First-principles data

| Formula | Space group | Case | Functional | ΔE_N (RPBE) [eV] |
|---|---|---|---|---|
| orthorhombic AlZn3Ba4 | Pmm2, orthorhombic | (001) face | RPBE | -0.56 |